[optB86b-vdW on r²SCAN geometries] NbSi2 (P6222), cadmium diffusion by exchange with a vacancy, occupying the Si lattice site, associated with a missing Si atom (remark: not checked against measurements; activation energies built on it missed their lab check): E_m along [001] = 0.88 eV, upper bound on the barrier to 3D long-range migration, E_m = 0.97 eV, energy of the highest solute–vacancy exchange transition state above the lowest-energy solute–vacancy pair = 0.51 eV